Crystal & Space group & Method & Conduction-band effective mass [m_0] \\
\hline
Pb$_{3}$CdS$_{3}$Se & R3m & r²SCAN & 0.27 \\
Cs$_{2}$PdHg$_{2}$Cl$_{8}$ & C2/m & r²SCAN & 2.23 \\